With DFT-LDA, we obtain for calcium-doped Hf0.5Zr0.5O2 in the polar Pca2_1 phase, Ca on 3.12% of cation sites with compensating V_O on 1.56% of O sites (Zr16Hf15CaO63 SQS (one configuration), (111) film strained biaxially by 0%, collective polarization reversal, o-t-o path) (remark: the same calculation in r2SCAN+rVV10 missed its lab check; real films switch at far lower fields) an intrinsic coercive field for forward switching, from the steepest slope of the energy path of 9.4 MV/cm and a theoretical intrinsic coercivity from the steepest slope of the polarization-reversal path, backward of 8.8 MV/cm.
Calculations on polar orthorhombic (Pca21) HfO2 with In on 6.25% of the cation sites and compensating vacancies on 1.56% of the O sites (stress-free, one quasi-random Hf30In2O63 cell, uniform polarization reversal with the polar and spacer layers swapping roles) with DFT-LDA (remark: the same calculation in r2SCAN+rVV10 missed its lab check; another path to the same state is lower; real films switch at far lower fields) yield an intrinsic coercive field for forward switching, from the steepest slope of the energy path of 21.1 MV/cm and a theoretical intrinsic coercivity from the steepest slope of the polarization-reversal path, backward of 21.3 MV/cm.
Calculations on wurtzite Al0.67Sc0.33N with 8.33% Y on the cation sublattice (film orientation (0001), biaxial strain 0%, one Al28Sc16Y4N48 SQS, switching path: uniform, via layered hexagonal) with DFT (r2SCAN) (remark: the same calculation in r2SCAN+rVV10 missed its lab check; real films switch at far lower fields) yield an intrinsic coercive field for forward switching, from the steepest slope of the energy path of 22.3 MV/cm and a theoretical intrinsic coercivity from the steepest slope of the polarization-reversal path, backward of 22.6 MV/cm.
With DFT (r2SCAN), we obtain for wurtzite AlN with 8.33% La on the cation sublattice (zero stress, single Al44La4N48 SQS, homogeneous polarization switching via the nonpolar h-BN-like phase) (remark: the same calculation in r2SCAN+rVV10 missed its lab check; real films switch at far lower fields) an intrinsic coercive field for forward switching, from the steepest slope of the energy path of 32.9 MV/cm and a theoretical intrinsic coercivity from the steepest slope of the polarization-reversal path, backward of 32.5 MV/cm.